## Ni3 S4 Zn1 in Cmc2₁
r2SCAN+rVV10 results
theoretical least direct gap: 1.01 eV

## C1 F2 Sc2 in P3̄m1
DFT-HSE06 results
theoretical least direct gap: 2.38 eV